We ran r²SCAN+D3(BJ) on ordered AlP0.5As0.5 [P3m1] (remark: doubtful: it includes the strain energy of another functional's geometry) and found that its E_form is -0.65 eV atom⁻¹.
We ran DFT-PBE on rock-salt NaBr [Fm-3m] and found that its theoretical bandgap is 4.21 eV. When NaBr (Fm-3m) is measured, the band gap is 7.7 eV (single crystal).
When ordered Sn0.5Ge0.5 [P63/mmc] is calculated with DFT-PBE, the E_form is 0.19 eV atom⁻¹.
When CdCl2-type manganese chloride is calculated with HSE03 (remark: not the ground state), the maximum spin magnetic moment on a single atom is 4.572 μB.